First-principles data

GGA-PBEsol run on Au4HfScSi2 (Amm2, #38), -0.8% (001) biaxial strain finished: cell volume per atom = 17 Å^3/atom